First-principles data

MgO(100) at zero adsorbate coverage, ligand transfer O* + BF3 → O-BF2* + F*, which hands F to a top Mg atom (originally bonded to 5 O), cell area 1.41 nm²
functional: r2SCAN+rVV10
new fluorine–magnesium bond length in the product: 2.02 angstrom
new boron–oxygen bond length in the product: 1.34 angstrom